Within HISS, NiGa in Cmcm, no. 63 (fixed NbGa cell) is found to have a softest optical mode frequency at q = 0 (negative if unstable) of 47.16 1/cm. Fe2Ni in Fd-3m was studied in DFT-HSE06 (remark: doubtful), where its softest optical mode frequency at q = 0 (negative if unstable) equals -217.5 1/cm. Within r²SCAN0, Ga₃NAs₂ in I4̄m2, no. 119 is found to have a theoretical energy band gap of 1.1 eV. D022 Pd₃In (7.5 GPa) was studied in DFT-PBEsol, where its theoretical energy band gap equals 0.0 eV.